First-principles data

With HSE06 on r2SCAN geometries, we obtain for BP (F-43m) with Sn on 6.25% of the B sites (2.7×10²¹ cm⁻³) (periodic array of neutral dopants, at the undoped r2SCAN lattice, no spin-orbit coupling) (remark: not checked against measurements; the Fermi level is uncertain) an electron Fermi energy referenced to the conduction band edge of 0.497 eV.
With LAK on r2SCAN geometries, we obtain for the F-43m phase of ZnTe with Cl-for-Te substitution at 6.25% of the Te positions (doping level 1.1×10²¹ cm⁻³) (neutral dopant repeated periodically, cell clamped at the dopant-free r2SCAN+rVV10 lattice, SO coupling ignored) (remark: not checked against measurements) an EF relative to the CB edge (undoped host, rigid bands, equal number of added electrons) of 0.572 eV and a rigid-band DOS at EF of the host at the same n-type carrier concentration of 8.3e+21 per eV per cm³.